Simulation summary

| crystal | space group | system | theory | remark | result |
|---|---|---|---|---|---|
| orthorhombic Ta2Ni2GeSi | Pmc21, No. 26 | (010) slab, slab thickness = 14.1 Å | r²SCAN | - | vacuum work function 4.32 eV |
| KScSeTe | R3m | (11-20) surface, 6.1 Å film | HSE | - | ionization potential (IP) 4.70 eV |
| cubic Cu3CoSe4 | P-43m, No. 215 | - | r²SCAN | doubtful: it includes the strain energy of another functional's geometry | E_form -0.19 eV per atom |
| orthorhombic KAgCO3 | Ibca, No. 73 | substitutional N on the O site (N_O) (4-fold site), site fraction 1/12 | GGA-PBEsol | - | M_tot per cell 1 μ_B; largest single-site spin moment (m_max) 0.300 μ_B |
| monoclinic BaAs3 | P21/c, No. 14 | (010) slab, slab thickness = 3.9 Å | r²SCAN | - | theoretical electronic band gap 0.00 eV |
| monoclinic Y4PSe2S | P2/m, No. 10 | - | DFT-LDA | - | density of states N(E) averaged over approximately E_F ± 0.4 eV 0.380 states/eV per atom |
| BaPtBi3 | Pmn21 | (010) surface, 6.5 Å film | SevenNet-l3i5 (machine-learned potential) | - | surface energy 0.17 J/m² |
| monoclinic Zr2TiGa2 | C2/m, No. 12 | substitutional Sc on the Ti site (Sc_Ti), site fraction 1/7 | GGA-PBEsol | - | substitutional energy 0.07 eV |
| rhombohedral Pt2NiAg | R-3m, No. 166 | - | HSE | - | density of states N(E) averaged over approximately E_F ± 0.2 eV 0.378 states/eV per atom; spin polarization ratio near the Fermi energy -19.21 %; largest single-site spin moment (m_max) 1.374 μ_B |
| hexagonal Hf2GeN | P63/mmc, No. 194 | - | BEEF-vdW | - | theoretical electronic band gap 0.00 eV |
| orthorhombic Ti2GaGe3 | Amm2, No. 38 | (110) slab, slab thickness = 7.7 Å | DFT-LDA | - | density of states N(E) averaged over approximately E_F ± 0.2 eV 0.572 states/eV per atom |
| orthorhombic Cs2GeP2 | Ibam, No. 72 | neutral Cs self-interstitial (Cs_i), 30-site supercell | r²SCAN+D3(BJ)-ATM | - | theoretical largest gap near E_F 1.365 eV; theoretical energy gap between occupied and unoccupied states 0.000 eV |
| tetragonal ScZn2Ga | P4/mmm, No. 123 | substitutional Ge on the Ga site (Ge_Ga), Ge doping level: 12.5% | r²SCAN+SOC | - | density of states N(E) averaged over approximately E_F ± 0.4 eV 0.470 states/eV per atom |
| tetragonal Y3Cu | P4/mmm, No. 123 | (110) slab, slab thickness = 4.9 Å | r²SCAN | - | vacuum work function 2.84 eV |
| cubic perovskite BaZrO3 | - | substitutional Cr on the Zr site (Cr_Zr), Cr doping level: 25% | r²SCAN | - | a-axis length 4.134 Å; doped-site bond distance d_avg, averaged over the 6 nearest neighbours 1.984 Å; change in average atomic volume -4.952 % |
| trigonal MgCdS2 | P3m1, No. 156 | - | BEEF-vdW | - | theoretical largest gap near E_F 1.998 eV; theoretical energy gap between occupied and unoccupied states 1.998 eV |
| monoclinic CsHgBrI2 | P21/m, No. 11 | (010) slab, slab thickness = 16.8 Å | r²SCAN | - | electron affinity (EA) 3.74 eV |
| 1T-TaS2 | P-3m1 | Na substituting for Ta, 25% Na | r²SCAN+rVV10 | - | a-axis length 3.549 Å; unit cell dimension c 5.729 Å; doped-site bond distance d_avg, averaged over the 6 nearest neighbours 2.609 Å; change in average atomic volume 7.018 % |
| hexagonal TaMo3S6Se2 | P-6m2, No. 187 | substitutional Cl on the Se site (Cl_Se), site fraction 1/8 | r²SCAN+D3(BJ) | - | a-axis length 3.232 Å; unit cell dimension c 24.95 Å; doped-site bond distance d_avg, averaged over the 3 nearest neighbours 2.522 Å; change in average atomic volume -0.380 % |
| tetragonal Ca4Au6In2AlGa7 | I-42m, No. 121 | - | PET-OMat-S (machine-learned potential) | - | incompressibility 65 GPa |
| Ga7As3Sb4 | Cm | neutral As vacancy (site 2 of 3), 42-atom cell | r²SCAN | - | largest displacement of a host atom 2.446 Å |
| orthorhombic Rh2Sn | Pnma, No. 62 | - | HSE12 | - | theoretical electronic band gap 0.00 eV |
| orthorhombic CaMnRuP2 | F222, No. 22 | - | r²SCAN | - | density of states N(E) averaged over approximately E_F ± 0.4 eV 0.478 states/eV per atom; spin polarization ratio near the Fermi energy -38.98 %; largest single-site spin moment (m_max) 1.717 μ_B |
| trigonal In4GaAlN6 | P3, No. 143 | neutral O interstitial (O_i), 36 atoms per supercell, pure elements as reference | r²SCAN | - | formation energy 0.42 eV |